DFT results

Al₃Y in the amorphous state, melt-quench model by GGA-PBEsol (remark: a learned potential made the glass) → shortest Y–Y distance 3.27 Å, d_min(Y–Al) 2.76 Å, shortest Al–Al distance 2.48 Å